Li2YCuAs2 [P3m1]; DFT (r2SCAN); total magnetic moment per atom: 0.0 Bohr magnetons per atom
ZnSiTe3 [C2/m]; DFT (r2SCAN); average volume per atom: 36 Å³ per atom
iodine trioxide [R-3]; r2SCAN+rVV10; theoretical band gap E_g: 1.0 eV
MnSnF4 [Fdd2]; r2SCAN+U+rVV10; average volume per atom: 14 Å³ per atom